Computed values

Cu6TaVS8 (space group P-4m2), at 600 K by r²SCAN => cubic-to-harmonic force ratio in percent at classical thermal displacements 27, percent of heat-carrying phonon scattering due to four-phonon processes 19, percentage of lattice thermal conductivity from wave-like tunnelling 6